With transition-state theory on ωB97M-V//r2SCAN+rVV10, we obtain for the reaction O-H* + ZrCp(NMe2)3 → O-Zr(C5H5)(NMe2)2* + HNMe2 (ZrCp(NMe2)3 = (cyclopentadienyl)tris(dimethylamido)zirconium) at a full inhibitor layer of aniline (bound by aniline + OH* → C6H6N* + H2O; 4.2 per nm²) on a-HfO2 with a surface OH coverage of 6.7 per nm² (1.19 nm² periodic slab, gas held at 10 Pa) (remark: not checked against measurements; a surface atom is drawn up, over an unknown barrier; from a constrained structure, not a true saddle; one patch of a glass that a learned potential made; with estimated vibrations) an Ea(from adsorbed state, 250 °C) in the Arrhenius rate law of 2.09 eV, a lg(k/s⁻¹) for the reaction starting from the adsorbed state, 250 °C of -10.4, a lg(k_rev/s⁻¹), T = 250 °C of 9.7 and a log10 of the reaction probability per impingement at T = 250 °C of -22.2.

With transition-state theory on HSE06-D3(BJ)//r2SCAN+rVV10, we obtain for the reaction O-H* + Ru(tmm)(CO)3 → O-Ru(CO)3(tmm·H)* (Ru(tmm)(CO)3 = tricarbonyl(trimethylenemethane)ruthenium) at a full inhibitor layer of (dimethylamino)trimethylsilane (bound by SiMe3(NMe2) + H* → SiC3H9* + C2H7N; 2.5 per nm²) on (101)-oriented α-cristobalite SiO2 with single ≡Si–OH groups at a surface concentration of 4.9 nm⁻² (1.63 nm² periodic slab, gas held at 10 Pa) (remark: not checked against measurements; from a constrained structure, not a true saddle; with estimated vibrations) an Ea(from adsorbed state, 250 °C) in the Arrhenius rate law of 2.32 eV, a lg(k/s⁻¹) for the reaction starting from the adsorbed state, 250 °C of -9.9, a lg(k_rev/s⁻¹), T = 250 °C of 5.0 and a log10(r_fwd / s⁻¹) per site at 250 °C, reverse reaction neglected of -19.5.